{"formula": "an intermediate of the gas-phase ligand exchange Ni(CH2CHCH2)2 + AlH3 → NiH(CH2CHCH2) + AlH2(CH2CHCH2)", "case": "singlet, with both the old and the new bonds", "xc": "PBE0-D3(BJ)//ωB97X-D3(BJ)", "remark": "not checked against measurements", "enthalpy at 298 K relative to the separated reactants [kJ/mol]": -105.0}
{"formula": "gallium zinc oxide (amorphous, 2 Ga per 1 Zn)", "case": "Ga atom (bonded to 4 O; 3.37 Å from the defect) at an O vacancy holding one H (charge +1; as H on metal; the missing O was bonded to 3 Ga; nearest metals Ga at 1.9 Å, Ga at 2.4 Å, Ga at 2.6 Å, Ga at 3.0 Å and Zn at 3.3 Å)", "xc": "HSE06 on r2SCAN geometries", "remark": "such values missed their lab check; a learned potential made the glass; includes a lasting rearrangement of the glass", "quadrupole coupling C_Q of ⁷¹Ga [MHz]": 22.3}
{"formula": "the reaction Ni(EtCp)* → Ni(cyclo[C(CHCH3)CHCHCHCH])* + H* on Ni/Si-terminated NiSi(111)", "xc": "rev-vdW-DF2", "remark": "this method puts whole depositions too far uphill", "reaction energy (each species adsorbed separately) [eV]": -0.65}
{"formula": "gaseous MoCpH(CO)2⁺", "case": "doublet, cation of: dicarbonyl(cyclopentadienyl)hydridomolybdenum", "xc": "PBE0-D3(BJ)//ωB97X-D3(BJ)", "electronic energy of the quartet relative to the doublet [eV]": 0.41}
{"formula": "Si(100)-(2×1), with one H on each dimer atom", "case": "etch step (*Si)2(*SiH)Si(CH3) + HF(g) → (*Si)2SiF(CH3) + *SiH2 (HF breaking the Si-Si dimer bond), 1.18 nm² cell", "xc": "rev-vdW-DF2//r2SCAN+rVV10", "remark": "r2SCAN+rVV10 missed its lab check on barriers", "activation barrier (from the adsorbed state) [eV]": 1.46, "transition-state energy (relative to the separated reactants) [eV]": 1.28, "reverse barrier [eV]": 2.34}
{"formula": "gas-phase dissociation Sn(tBu)(NMe2) → Sn(tBu) + NMe2", "xc": "B2GP-PLYP-D3(BJ)//ωB97X-D3(BJ)", "remark": "not checked against measurements", "bond dissociation energy at 0 K [eV]": 2.72}
{"formula": "hydroxylated (101) surface of α-cristobalite SiO2, 4.9 OH nm⁻², all single silanols", "case": "reaction O-SiMe3* + NH2 → O-SiMe2(CH2)* + NH3 (hydrogen abstraction by a radical; following O-H* + SiMe3(NMe2) → O-SiMe3* + HNMe2; the grafted Si is bonded to one O of the surface), 1.63 nm² surface cell", "xc": "HSE06-D3(BJ)//r2SCAN+rVV10", "remark": "not checked against measurements; depends on whether the radical takes a hydrogen bond", "activation barrier (from the adsorbed state) [eV]": 0.69, "transition-state energy (relative to the separated reactants) [eV]": 0.23, "reverse barrier (from the adsorbed products) [eV]": 0.72}
{"formula": "Mg/Mo co-substituted AlN in the layered hexagonal phase, kept flat, with cation-site fractions of 12.5% and 4.17%, respectively", "case": "zero pressure, one Al40Mg6Mo2N48 SQS", "xc": "HSE06 on r2SCAN+rVV10 geometries", "remark": "this method missed its lab check", "calculated band gap (counting any defect levels) [eV]": 1.31}
{"formula": "IrAl", "sg": "Pm-3m", "case": "interstitial Ir, Ir-Ir dumbbell on Ir's site, oriented about ⟨101⟩", "xc": "r²SCAN", "relaxation volume (108-site supercell) [Å³]": 31.2, "Bader charge of the interstitial Ir atom [e]": -1.84}
{"formula": "gas-phase reaction GaMe2(NMe2) → GaMe(NMe2) + Me", "xc": "a collision-limit estimate on ωB97M(2)//PBE0-D3(BJ)", "remark": "not checked against measurements", "log10 of an upper bound on the high-pressure rate constant in s⁻¹ (200 °C)": -17.5, "log10 of an upper bound on the high-pressure rate constant in s⁻¹ (300 °C)": -11.2, "log10 of an upper bound on the high-pressure rate constant in s⁻¹ (400 °C)": -6.8}
{"formula": "amorphous In-Ga-Zn-O (In:Ga:Zn = 1:1:4)", "case": "Zn atom (bonded to 4 O at 1.92 to 1.97 Å), sample 1, generated by quenching, no defect introduced", "xc": "r2SCAN with semicore states", "remark": "such values missed their lab check; a learned potential made the glass", "quadrupole coupling C_Q of ⁶⁷Zn [MHz]": 14.4}
{"formula": "MgAl2O4 spinel", "sg": "Fd-3m", "case": "interstitial H", "xc": "r²SCAN", "Bader charge of the H atom (defect charge +1) [e]": 0.58, "Bader charge of the H atom (defect charge -1) [e]": -0.77}